First-principles data

HfZrO4, sheet
functional: PBEsol
lattice parameter along the a axis: 3.228 Å
b-axis length: 5.593 Å
mean nearest-neighbour distance: 2.089 Å
out-of-plane distance between the outermost atoms: 1.920 Å
minimum first-shell coordination distance d$_{min}$ of O: 2.083 Å
largest O–ligand distance in the first coordination shell: 2.110 Å

Pb$_5$C$_3$Ge$_2$ in P3m1, at 1.5 GPa
functional: r²SCAN
lattice parameter along the a axis: 3.732 Å
c-axis length: 19.06 Å
mass density: 8.792 g cm⁻³
mean nearest-neighbour distance: 2.436 Å
minimum first-shell coordination distance d$_{min}$ of Pb: 2.273 Å
change in cell volume: -3.970 %

Sn$_3$Si$_3$C$_4$Ge$_2$ in P3m1
functional: r²SCAN+rVV10
lattice parameter along the a axis: 3.375 Å
c-axis length: 20.55 Å
mass density: 5.193 g cm⁻³
mean nearest-neighbour distance: 2.072 Å

ordered Hf$_{0.5}$Zr$_{0.5}$N in C2/m, ε_[100] = +2%, uniaxial
functional: PBE
lattice parameter along the a axis: 10.92 Å
b-axis length: 3.206 Å
c-axis length: 11.15 Å
mass density: 10.30 g cm⁻³
mean nearest-neighbour distance: 2.266 Å
minimum first-shell coordination distance d$_{min}$ of N: 2.253 Å